trigonal B5AlP5As [No. 156]; r2SCAN meta-GGA; density: 3.236 g/cm³; mean distance to the nearest neighbour: 2.012 Å; lattice constant a: 3.311 Å; lattice constant c: 16.80 Å; mean distance from the B site to its 4 nearest neighbours: 2.018 Å
monoclinic C6Cl2Sb2S4 [No. 14]; DFT-LDA; density of states within about 0.4 eV of the Fermi level: 0.087 states/eV per atom
hexagonal BaHSI [No. 186]; r2SCAN meta-GGA; calculated band gap: 4.26 eV
tetragonal Ti2Nb3Cu5 [No. 123]; PET-OMat-S (machine-learned potential) (remark: without LO-TO splitting); top optical phonon: 225 cm-1